DFT results

Crystal & Space group & System & Theory & Remark & Result \\
\hline
reaction Ni(tmeda)Cl* → NiCl* + tmeda* on Ni(111) & - & tmeda: tetramethylethylenediamine & r2SCAN+rVV10//rev-vdW-DF2 & this method puts whole depositions too far uphill & reaction energy relative to isolated adsorbed species, without coadsorbate interactions 0.85 eV \\
surface step AlH(CH3)2(ads) → AlH(CH3)(ads) + CH3(ads) on Al/Ni-terminated NiAl(110) with a preadsorbed Cl coverage of 7.5 nm⁻² & - & surface cell area 0.94 nm² & r2SCAN+rVV10//rev-vdW-DF2 & the same calculation in rev-vdW-DF2 missed its lab check on clean surfaces' barriers & reverse activation energy relative to the separately adsorbed products 0.83 eV; transition-state energy relative to the gas-phase reactant -1.61 eV; transition-state destabilization relative to the clean surface, both energies referenced to the gas (positive = less stable) 0.17 eV \\
a-In–Ga–Zn–O with cation ratio In:Ga:Zn = 1:4:1 & - & O atom (bonded to 3 Ga; 1.70 Å from the defect) at an O vacancy holding two H (charge +2; as one H on metal and a hydroxyl; the missing O was bonded to 3 Ga; nearest metals Ga at 1.5 Å, Zn at 2.9 Å, Ga at 3.0 Å, Ga at 3.0 Å and Ga at 3.0 Å) & HSE06 on r2SCAN geometries & such values missed their lab check; a learned potential made the glass; includes a lasting rearrangement of the glass; the sign means little, as η is near 1 & ¹⁷O quadrupolar coupling constant C_Q -4.30 MHz \\
anatase TiO2 & - & Mn substitutional on Ti, total spin moment of 3 μB in the 0 charge state and 4 μB in the -1 charge state & DFT (r2SCAN) & the host also self-traps holes; such barriers missed their lab check, and real ones can be far lower & Eb,p (classical, CC diagram, q = -1 before capture) 0.46 eV \\
GaN & - & defect pair of an As substitutional on N and a Fe substitutional on Ga, charge +2, spin 5/2, about Cs symmetry, nucleus: Fe with 3 N at 1.91 Å and 1 As at 2.32 Å, part of the defect and with the most spin & hybrid DFT (HSE06) & a state with opposed spins is lower; not HSE06's ground state & spin-up minus spin-down electron count in the atom's Voronoi cell 3.671 electrons; s-orbital spin population in the atom's PAW sphere 0.023 electrons; atomic p spin population ρp (PAW sphere) 0.065 electrons; atomic d spin population ρd (PAW sphere) 3.519 electrons \\
bare α-Al2O3(0001) & - & surface Al atom (bonded to 3 O, and to F of the adsorbate; 0.3 Å above the adsorbate-free surface's top heavy atom; one of 3 alike) beside the adsorbed product of the step WF5* → WF4* + F* (earlier: WF6 dissociates at its bond to F), coverage 0.73 per nm² & r2SCAN ΔSCF on r2SCAN+rVV10 geometries & its lab check passed, but had no case like this; the product may have lower forms & Al 2p3/2 relative binding energy (substrate line set to zero) 0.74 eV; initial-state contribution to the Al 2p3/2 core-level shift relative to the substrate peak 0.28 eV; final-state component of the Al 2p3/2 CLS (referenced to the substrate line) 0.46 eV \\
α-quartz GeO2 & - & defect pair of an Y substitutional on Ge and a H interstitial defect, charge 0, C1 symmetry, local vibrational mode: the 3rd highest of 4, mostly of atoms other than the defect's H, in a phonon gap & RPBE at r2SCAN's lattice & its lab check passed, but had no case like this & vibrational wavenumber in the harmonic approximation using a cell with 72 sites and a single k point 648 cm-1 \\
otherwise H-covered diamond(001)-2×1 & - & reaction SiH3* → SiH2* + H* (decomposition of an adsorbed fragment; the group's H moves to a surface C atom that is bonded to its site) at the two atoms of one dimer (C-SiH3 and bare C), 1.01 nm² cell & r2SCAN+rVV10 & - & TS distance between the H and C atoms that become bonded 1.60 Å; transition-state interatomic distance of the Si–H bond broken in the reaction 1.66 Å; lower-bound estimate of the transition structure's imaginary frequency 1524 cm-1 \\
ALD surface step CH3OH* + F* → CH3O* + HF* on Ru(0001) with 11.8 nm⁻² of preadsorbed F & - & surface cell area 1.02 nm² & RPBE//rev-vdW-DF2 & not checked against measurements; an adsorbed state may be short-lived & reaction energy relative to isolated adsorbed species, without coadsorbate interactions 0.07 eV \\
H3PO4-promoted aqueous hydrolysis of the Si-Si bond of Si(OH)3-SiH3 (Si cluster model) & - & 3 additional explicit H₂O, etchant at 1 mol L⁻¹, associative reaction path & LC-ωPBE-D3(BJ)/SMD//B3LYP-D4 & this method missed its lab check & free energy of the adduct intermediate relative to the isolated reactants at 25 °C 66.6 kJ mol⁻¹ \\
reaction SiH3CH3* → CH3* + SiH3* on Si-terminated CoSi2(111) precovered with 5.4 CH3 per nm² & - & surface cell area 1.12 nm² & r2SCAN+rVV10//rev-vdW-DF2 & the same calculation in rev-vdW-DF2 missed its lab check on clean surfaces' barriers; the surface itself rearranges; it binds differently on the clean surface & transition-state destabilization relative to the clean surface, both energies referenced to the gas (positive = less stable) 0.25 eV \\
gas-phase ligand-exchange TS for MoH(O)2F + SiH4 → MoH2(O)2 + SiH3F & - & reaction path with 2S+1 = 1 & ωB97X-D3(BJ) & - & breaking Mo–F bond length 2.05 Å; breaking-bond Mo-F MBO 0.36; breaking Si–H bond length 1.74 Å; breaking-bond Si-H MBO 0.40; r_Mo–H (forming bond) 1.82 Å; Mo–H Mayer bond order (forming bond) 0.56 \\
β-Si3N4(0001) with 6.0 NH2/nm² and 6.0 NH/nm² & - & band of the antisymmetric Si-Cl stretch of Cl bonded to Si (mixed with the symmetric Si-N stretch of NH bonded to two Si; 2 modes per cell) at the reacting site after the step N-H* + SiCl4 → N-SiCl3* + HCl, cell area 1.5 nm² & DFT-PBEsol & not checked against measurements; the product may have lower forms; less sure, as it couples to atoms that were held & per-cell infrared absorption intensity for light polarized normal to the surface 3.1 km/mol \\
amorphous indium-gallium oxide (1:5 In:Ga) & - & O atom (neighbours Ga at 1.82 Å (which has 4 O), Ga at 1.89 Å (4 O), Ga at 2.12 Å (5 O); 2.59 Å from the defect) at an O vacancy (charge 0; the missing O was bonded to 3 Ga; nearest metals Ga at 1.4 Å, Ga at 1.7 Å, Ga at 2.1 Å, Ga at 3.1 Å and Ga at 3.6 Å), 1 eV line broadening, absolute energy scale set by the measured peak of ZnO & r2SCAN with a full core hole & such values missed their lab check; a learned potential made the glass & E_onset (O K-edge, σ = 0.25 Mb) 531.25 eV; centre of gravity of the oxygen K-edge X-ray absorption spectrum over 528–548 eV 539.04 eV; O K-edge XANES peak energy (peak 1 of 4) 531.8 eV; O K-edge NEXAFS peak energy (2nd peak out of 4) 534.6 eV; photon energy at the 3rd of 4 O K-edge absorption maxima 541.6 eV; O K-edge XAS peak position (4th of 4 peaks) 544.0 eV \\
the reaction CH3OH* → CH2OH* + H* on Rh(211) precovered with 1.7 hfac per nm² & - & 1.78 nm² cell, hfac: hexafluoroacetylacetonate & RPBE//rev-vdW-DF2 & the layer has a lower arrangement that the search missed; the layer rearranges into a higher form than its reference, and a lower one may exist; the search may have missed a lower arrangement of the layer; the clean surface's cell may differ in width & transition-state destabilization relative to the clean surface, both energies referenced to the gas (positive = less stable) 0.34 eV \\
diamond cubic Si & Fd-3m & Ga on Si's site next to interstitial Ni, net spin 1 μB at charge 0 and 0 μB at charge -1 & HISS & from an extrapolated curve; such barriers missed their lab check, and real ones can be far lower & Eb,p (classical, CC diagram, q = -1 before capture) 2.13 eV \\
HfZrO4 & Pc & Sr on Hf's site, net spin 2 μB at charge +2 and 1 μB at charge +1 & hybrid DFT (HSE06) & the same atoms are lower as another defect; such values missed their lab check & energy of the effective phonon mode at charge +2, 1D configuration coordinate for the +2/+1 transition 28 meV; reorganisation energy λ for q = +1, starting at the q = +2 equilibrium geometry 1.52 eV; Huang–Rhys factor in charge state +1, starting from the geometry of charge state +2 47; energy of the effective phonon mode at charge +1, 1D configuration coordinate for the +2/+1 transition 28 meV \\
HfO2 (polar orthorhombic, Pca2_1) with Ca on 3.12% of cation sites and O-site vacancies of which 1.56% of O sites are compensating and 1.56% uncompensated & - & zero stress, single Hf31CaO62 SQS, single domain, axis 1 ∥ long axis, axis 3 ∥ P (fluorite reference) & r2SCAN+rVV10 & not checked against measurements & piezoelectric tensor component e33 -1.38 C/m2; piezoelectric tensor component e31 -1.25 C/m2; piezoelectric tensor component e32 -1.36 C/m2; piezoelectric tensor component e15 -0.17 C/m2; piezoelectric tensor component e24 0.62 C/m2 \\
α-cristobalite SiO2(101) slab bearing 4.9 single silanols (≡Si-OH) per square nanometer of surface & - & band of the bend of OH bonded to Si (mixed with the Si-O stretch of OH bonded to Si; motion of the slab's own bonds; the lower in wavenumber of 2 such; 2 modes per cell) at the reacting site before the step Zn-O-H* + HfCl4 → Zn-O-HfCl3* + HCl (earlier: ZnMe2 binds at O-H and loses Me as CH4, then H2O replaces the grafted group's Me with OH, releasing CH4), cell area 1.6 nm² & rev-vdW-DF2 & such values missed their lab check in r2SCAN+rVV10 & ω_harm (intensity-weighted mean) 975 cm-1 \\
Mn(CF3)(CO)3⁻ formation from gaseous Mn(CF3)(CO)4 by electron-induced dipolar dissociation with loss of CO⁺ & - & - & PBE0-D3(BJ)//ωB97X-D3(BJ) & not checked against measurements; the double hybrid and the other functionals disagree & thermochemical reaction threshold ΔE(0 K) 13.20 eV \\
interstitially incorporated Ni in amorphous As2Se3 & - & q = +1, cell-to-cell mean & r2SCAN+rVV10 on r2SCAN geometries & the same calculation in r2SCAN missed its lab check; a learned potential made the glass; the guest binds to a flaw of the glass in some cells; a lower path may be missing & overall barrier to travel 10 Å from the most stable position 0.97 eV \\
bixbyite In2O3 & Ia-3 & defect pair of a Zn substitutional on In and a vacancy on the In sublattice, In sites: CN = 6 to O, d_avg = 2.18 Å, and CN = 6 to O, d_avg = 2.19 Å, M = 4 μB (q = +2), 3 μB (q = +1) & HISS & the same atoms are lower as another defect; the spin is unsure; the host also self-traps holes; such barriers missed their lab check, and real ones can be far lower & Eb,p (classical, CC diagram, q = +1 before capture) 0.01 eV; hole capture barrier from Marcus theory (initial charge state +1) 0.01 eV \\
supported Sb_5 cluster on bare InP(110) & - & unreacted with the surface & r2SCAN+rVV10 & this method missed its lab check; the flat form isn't level & heaped or upright form energy, taken relative to the flat-lying form 0.05 eV \\
P-4m2 phase of GaAlAs2 with carbon substituted for 3.12% of its arsenic atoms (6.8×10²⁰ dopants per cm³) & - & atomically ordered alloy, neutral dopants on a regular lattice, r2SCAN cell of the dopant-free crystal, SOC off & HSE06 on r2SCAN geometries & not checked against measurements & Ω_cell × rms hole–dopant matrix element Mkk′ for k and k′ 0.55 Å⁻¹ apart at 0.21 eV from the band edge 61 eV Å³ \\
NiSi2 & Fm-3m & H interstitial defect, a further low-energy position, H adjacent to 1 Ni and 2 Si, 1.39 Å off the closest undisplaced Si site & DFT (r2SCAN) & rough, from a coarse k-mesh & V_rel 8.1 Å3 \\
Hf0.5Zr0.5O2:Tb (6.25 cat%) in the monoclinic P21/c phase with compensating V_O on 1.56% of sites & - & zero external stress, random alloy modelled by one Hf15Zr15Tb2O63 SQS & DFT-PBEsol & - & average low-frequency dielectric constant at constant strain 19.1; lowest principal clamped static permittivity ε^S 16.1; intermediate principal static dielectric constant (strain-clamped) 19.7; largest principal static εr at constant strain 21.5 \\
GaSb & - & vacancy on the Ga sublattice, total spin moment of 1 μB in the -2 charge state and 0 μB in the -3 charge state & DD-r2SCAN & depends on the cell's size; such values missed their lab check & reorganisation energy λ for q = -2, starting at the q = -3 equilibrium geometry 0.05 eV; Huang–Rhys factor in charge state -2, starting from the geometry of charge state -3 5.4; energy of the effective phonon mode at charge -2, 1D configuration coordinate for the -2/-3 transition 9 meV; reorganisation energy λ for q = -3, starting at the q = -2 equilibrium geometry 0.07 eV; Huang–Rhys factor in charge state -3, starting from the geometry of charge state -2 6.6; energy of the effective phonon mode at charge -3, 1D configuration coordinate for the -2/-3 transition 10 meV \\
monoclinic HfO2 & P2_1/c & defect pair of a F substitutional on O and an In substitutional on Hf, charge -1, spin 1/2, on the O site with 3 Hf at a mean 2.08 Å, about C1 symmetry, nucleus: O with 3 Hf at 2.11 to 2.20 Å and 1 In at 2.29 Å, 2.29 Å from the atom with the most spin & PBEsol on HSE06 geometries & this charge is never the stable one & ¹⁷O isotropic hyperfine coupling constant -36.4 MHz; anisotropic part b of the ¹⁷O hyperfine interaction (A∥ = a_iso + 2b) -2.73 MHz; ¹⁷O quadrupole coupling constant 0.62 MHz; spin-up minus spin-down electron count in the atom's Voronoi cell 0.034 electrons \\
single Co adatom on Cu(111) covered by one pseudomorphic Rh layer & - & - & transition-state theory on r2SCAN+rVV10 with PBEsol's prefactor & not checked against measurements; the slab's magnetism may be an artefact; the added element's arrangement is assumed; only a scale, as the barrier is under 3 kT & Γ_hop per path in the easiest direction at 25 °C 2e+11 s⁻¹; Γ_hop per path in the easiest direction at 100 °C 3.6e+11 s⁻¹; Γ_hop per path in the easiest direction at 250 °C 7e+11 s⁻¹; Γ_hop per path in the easiest direction at 400 °C 1e+12 s⁻¹ \\
an O vacancy holding one H in amorphous In-Hf-Zn oxide (In:Hf:Zn = 3:1:2) & - & charge +1, with H bonded to In at 1.83 Å, In at 2.09 Å, and 2.71 Å from the nearest O & DFT (r2SCAN) & a learned potential made the glass; this method's wavenumbers just missed their lab check & frequency of the highest harmonic H mode 1494 cm-1; q_Bader(H) -0.47 e \\
cleavage of SiCl4* into SiCl3* and Cl* on the (111) face of Ni/Si-terminated NiSi predosed with 0.6 iPr-dad per square nanometre & - & 1.54 nm² cell, iPr-dad: 1,4-diisopropyl-1,4-diazabutadiene & harmonic transition-state theory on RPBE//rev-vdW-DF2 & the saddle is mainly another motion than the bond's breaking; may be too fast, as any rise to the separated fragments isn't counted & common logarithm of the reaction probability per surface collision from the gas phase at 300 °C, layer blocking not included -11.9 \\
near-interface N vacancy complexed with 2 F atoms at HfO2/GaN(0001) & - & 1.5 Å deep in GaN, interface 1, Ga-face (0001) GaN/HfO2 & HISS & one site in one model; the defect moves or rebonds away from this site; includes a wider rearrangement of the stack; not checked against measurements & energy of reaction for passivation, with the atomic chemical potential fixed by F2 molecules and EF at the centre of the GaN band gap (negative if energy is released) -7.61 eV; passivation reaction energy (negative if exothermic) from 2 HF, releasing H2 (Fermi level at mid-gap of GaN) -1.53 eV \\